First-principles data

According to r²SCAN+rVV10, In2Sb3 [R-3m] has a dNN(Sb–Sb) of 2.98 Å and a shortest In–Sb distance of 2.99 Å. According to r²SCAN+U+rVV10, rhombohedral FeMn3O8 [R-3m] has an elastic modulus c11 of 360 GPa, an elastic modulus c12 of 83.1 GPa, an elastic modulus c13 of 22.3 GPa, an elastic modulus c33 of 49.0 GPa, an elastic modulus c44 of 13.1 GPa and an elastic modulus c14 of 4.8 GPa.